Simulation summary

DFT-r2SCAN gives Mn2Pt (Pnma) a ρ of 11.51 g/cm3, an energy relative to competing phases of 3 meV/atom, an E_coh of 4.61 eV/atom and an electronic density of states at the Fermi level N(EF) of 0.38 per eV per atom.
r2SCAN+rVV10 predicts that Pb2MnTe2I2 (R-3m, no. 166) has a ρ of 6.77 g/cm3 and an E_coh of 3.09 eV/atom.
DFT-r2SCAN gives Mn2SeI2 (I-4m2, no. 119) a magnetization M of 0.0 μB per atom.
DFT-r2SCAN predicts that SrB2C2 (I4/mcm, no. 140) has a magnetization M of 0.0 μB per atom.
DFT-PBE gives LuPd2Sn (Fm-3m) a magnetization M of 0.0 μB per atom.
DFT-r2SCAN gives YAu2 (Imma) a volume per atom of 22 Å^3/atom.
DFT-PBE gives LuYAl2O6 (Pmc21, no. 26) a ρ of 6.65 g/cm3, an energy relative to competing phases of 28 meV/atom and an E_coh of 6.67 eV/atom.
r2SCAN+U predicts that K2CuFeF6 (I4/mmm) (remark: the magnetic order is undecided) has a maximum local magnetic moment of 3.36 μB and a μ_0M_s of 0.00 T.
DFT-PBE gives A15 Nb3Pb (Pm-3n, no. 223) a magnetization M of 0.0 μB per atom.
r2SCAN+rVV10 gives K3Bi2 (C2/c, no. 15) a volume per atom of 40 Å^3/atom.
r2SCAN+U gives MnHf(BO3)2 (C2) a ΔEf of -2.9 eV/atom.
DFT-r2SCAN gives K2Np3O10 (I4/mmm, no. 139) a calculated Eg of 0.7 eV.